| formula | symmetry | method | remark | undoped Seebeck coefficient (300 K) [μV/K] | undoped Seebeck coefficient (600 K) [μV/K] | undoped Seebeck coefficient (900 K) [μV/K] |
|---|---|---|---|---|---|---|
| orthorhombic AuAsTe | Pca21 | r2SCAN with spin–orbit coupling | The undoped crystal's own electrons and holes change the coefficient by 10 μV/K or more up to 10¹⁸ per cm³ at 600 K and up to 10¹⁹ at 900 K, and the second set's often at heavier doping and lower temperature too. Those values, of which some even have their sign reversed, hang on the gap, and on giving electrons and holes the same relaxation time. r2SCAN usually makes a gap too narrow. HSE06 gives these bands a gap of 0.72 eV | -158 | -88 | -58 |